Calculated properties

r²SCAN shifted to the HSE06 gap gives K2UO2S2 in C2/m a calculated absorption onset relative to the band gap of 0.06 eV, a direct absorption onset at α = 10 μm⁻¹ of 2.81 eV, an α_dir(589 nm) of 0.00 per μm and a limiting efficiency of a 0.5-micrometre-thick solar cell based on the direct absorption spectrum of 8.2 %.
r2SCAN predicts that ScZr₃Pd₁₂ in P4/mmm, tetragonal has a L* of 84, a CIE a* of -2, a CIELAB b* of -3 and a metric chroma C*_ab of 3.
r²SCAN+rVV10 gives Ba₆In₂OF in Fm3̄m, cubic a real dielectric function ε_1(633 nm) of -0.78 and an ε_2 at 633 nm of 11.
r2SCAN predicts that Y₂In₃Sn₃ in Pmmm, orthorhombic has a C44 of 26.5 GPa, a C55 of 19.5 GPa and a C66 of 24.3 GPa.